Calculations on a neutral As atom on Ge's site in clean Ge(111)-2×2 adatom surface (1.66 nm² slab cell) with HSE06-D3(BJ)//r2SCAN+rVV10 (remark: r2SCAN+rVV10 missed its lab check; its electronic state is in doubt) yield a segregation energy from the sixth atomic layer to the top atomic layer (a site that bears an adatom) (negative if favourable) of -0.62 eV.